Simulation summary

Crystal; Space group; System; Method; Remark; Formation energy per atom [eV/atom]
Ba4HfZrO8; Cmmm; -; r2SCAN; -; -3.47
CsF6H3Tl2; C2/m, No. 12; -; HSE06; doubtful: it includes the strain energy of another functional's geometry; -1.97
Co4Cu4Ru; I4/mmm, No. 139; -; HSE06; doubtful: it includes the strain energy of another functional's geometry; 0.07
BaMn2O14Si4Sr2; C2, No. 5; -; PBEsol; -; -2.78
BSb2Zr6; P-62m, No. 189; -; PET-OMat-S (machine-learned potential); -; -0.59
I3K2Rb; P-3m1, No. 164; -; PET-MAD-S 1.6 (machine-learned potential); -; -1.85
NaCuF3 (sodium copper trifluoride); Pnma, No. 62; -; HSE06; -; -2.27
GeP2PbPt10; I4/mmm, No. 139; -; BLYP; doubtful: it includes the strain energy of another functional's geometry; -0.06
SrCo5P2; Immm; -; PET-OMat-S (machine-learned potential); -; -0.42
Bi3Pd4; I4/mmm, No. 139; -; r2SCAN; -; -0.20
Au5Cr3; Cmmm, No. 65; -; LDA; "not the ground state; doubtful: it includes the strain energy of another functional's geometry"; 0.43
BrCsF2; P6_3/mmc, No. 194; -; r²SCAN+D4; doubtful: it includes the strain energy of another functional's geometry; -1.97
B2NP; P-4m2, No. 115; -; PET-OMat-S (machine-learned potential); -; -0.39
Ca2Rh; I4/mcm, No. 140; -; OFR2; doubtful: it includes the strain energy of another functional's geometry; -0.28
Ca5Ir3O6S6; P-62m, No. 189; -; vdW-DF-cx; doubtful: it includes the strain energy of another functional's geometry; -1.48
Ga6InP4Sb3; Cm, No. 8; -; PET-OMat-S (machine-learned potential); -; -0.22
Ga5NP4; Imm2, No. 44; -; PBEsol; -; -0.35
BiO8V2Y; I-4m2, No. 119; -; r2SCAN; -; -2.70
AgBiPd6; P4/mmm, No. 123; -; PET-OMat-S (machine-learned potential); -; -0.16
Fe4Ni3Pt3V2; I4/mmm, No. 139; -; SevenNet-0 (machine-learned potential); -; -0.21
Rb2TeSe2; Cmc21; -; MS0; doubtful: it includes the strain energy of another functional's geometry; -0.94
BrCl4Cs2GeI; I4mm, No. 107; -; LDA; doubtful: it includes the strain energy of another functional's geometry; -1.50
B3C5Ce4; Pmm2, No. 25; -; SCAN; doubtful: it includes the strain energy of another functional's geometry; -0.43
AuBr5K2; C2/m, No. 12; -; PBEsol; -; -1.10
Hf5O2Zr; C2, No. 5; -; PBEsol; -; -1.47
TaPt2SSe5; Cm; sheet, 1 layer; SG4; doubtful: it includes the strain energy of another functional's geometry; -0.45
Cu3Pt12W; P4/mmm, No. 123; -; TM; doubtful: it includes the strain energy of another functional's geometry; -0.15
CaNi4Si2; P42/mnm; -; r2SCAN; -; -0.51
HgPbSe5Sn3; Cm, No. 8; -; PBEsol; -; -0.39
O8Ti3Zr; Cm, No. 8; -; optB88-vdW; doubtful: it includes the strain energy of another functional's geometry; -3.48
O12Re3U; Im-3m, No. 229; -; HSE06; doubtful: it includes the strain energy of another functional's geometry; -1.81
Co2Ga2Ge; P-3m1; -; OFR2; doubtful: it includes the strain energy of another functional's geometry; -0.26